First-principles data

At the DD-PBE0 level, interstitial H in amorphous In-Ga-Sn-Zn oxide (In:Ga:Sn:Zn = 2:1:1:2) (structure 4, 145 atoms per cell) (remark: a learned potential made the glass; the activation energy is too high, to judge by measurements on In-Ga-Zn oxides) shows an effective long-range hopping barrier with the deepest site as energy zero, charge +1 of 1.39 eV.

According to DD-PBE0, H at an interstitial site in amorphous In-Ti oxide (In:Ti = 5:1 at. ratio) (structure 4, 155 atoms per cell) (remark: a learned potential made the glass; the activation energy is too high, to judge by measurements on In-Ga-Zn oxides) has an effective long-range hopping barrier with the deepest site as energy zero, charge +1 of 1.10 eV.

At the DD-PBE0 level, interstitial H in amorphous In-Si-Zn-O with an In:Si:Zn atomic ratio of 3:1:2 (structure 3, 145 atoms per cell) (remark: a learned potential made the glass; the activation energy is too high, to judge by measurements on In-Ga-Zn oxides) shows an effective long-range hopping barrier with the deepest site as energy zero, charge +1 of 1.08 eV.

According to HISS, interstitial H in amorphous In-Sn-Zn oxide (In:Sn:Zn = 1:1:1) (mean over samples) (remark: a learned potential made the glass; the activation energy is too high, to judge by measurements on In-Ga-Zn oxides) has an effective long-range hopping barrier with the deepest site as energy zero, charge +1 of 1.60 eV.

According to r²SCAN, interstitial H in amorphous In-Al-Zn-O with an In:Al:Zn atomic ratio of 3:1:2 (structure 4, 154 atoms per cell) (remark: a learned potential made the glass; the activation energy is too high, to judge by measurements on In-Ga-Zn oxides) has an effective long-range hopping barrier with the deepest site as energy zero, charge +1 of 1.47 eV.

At the HSE06 (relaxed in HSE06) level, H at an interstitial site in amorphous In-Mg oxide (In:Mg = 5:1 at. ratio) (structure 5, 145 atoms per cell) (remark: a learned potential made the glass; the activation energy is too high, to judge by measurements on In-Ga-Zn oxides) shows an effective long-range hopping barrier with the deepest site as energy zero, charge +1 of 0.99 eV.

At the r²SCAN level, H at an interstitial site in amorphous In-Sn oxide (In:Sn = 5:1 at. ratio) (structure 2, 155 atoms per cell) (remark: a learned potential made the glass; the activation energy is too high, to judge by measurements on In-Ga-Zn oxides) shows an effective long-range hopping barrier with the deepest site as energy zero, charge +1 of 1.39 eV.

According to HISS, H at an interstitial site in amorphous In-W oxide (In:W = 5:1 at. ratio) (structure 2, 165 atoms per cell) (remark: a learned potential made the glass; the activation energy is too high, to judge by measurements on In-Ga-Zn oxides) has an effective long-range hopping barrier with the deepest site as energy zero, charge +1 of 1.66 eV.

At the DD-PBE0 level, interstitial H in amorphous Ga-Zn oxide (Ga:Zn = 1:2) (156-atom sample no. 6) (remark: a learned potential made the glass; the activation energy is too high, to judge by measurements) shows an effective long-range hopping barrier with the deepest site as energy zero, charge +1 of 1.24 eV.

At the DD-PBE0 level, H at an interstitial site in amorphous In-Ga oxide (In:Ga = 1:2 at. ratio) (structure 2, 180 atoms per cell) (remark: a learned potential made the glass; the activation energy is too high, to judge by measurements) shows an effective long-range hopping barrier with the deepest site as energy zero, charge +1 of 1.21 eV.

According to HSE06 (relaxed in HSE06), H at an interstitial site in amorphous In-Ga oxide (In:Ga = 2:1 at. ratio) (structure 3, 180 atoms per cell) (remark: a learned potential made the glass; the activation energy is too high, to judge by measurements) has an effective long-range hopping barrier with the deepest site as energy zero, charge +1 of 1.36 eV.

At the HSE06 (relaxed in HSE06) level, H at an interstitial site in amorphous Sn-Zn oxide (Sn:Zn = 1:1 at. ratio) (structure 3, 155 atoms per cell) (remark: a learned potential made the glass; the activation energy is too high, to judge by measurements on In-Ga-Zn oxides) shows an effective long-range hopping barrier with the deepest site as energy zero, charge +1 of 1.16 eV.

According to HSE06 (relaxed in HSE06), hydrogen interstitial in low-density a-InGaZnO₄ with a density of 4.75 g cm⁻³ (structure 7, 168 atoms per cell) (remark: a learned potential made the glass; the activation energy is too high, to judge by measurements) has an effective long-range hopping barrier with the deepest site as energy zero, charge +1 of 1.39 eV.

According to HISS, interstitial H in amorphous In2O3 (in cells of 150 atoms) (150-atom sample no. 1) (remark: a learned potential made the glass; the activation energy is too high, to judge by measurements on In-Ga-Zn oxides) has an effective long-range hopping barrier with the deepest site as energy zero, charge +1 of 1.33 eV.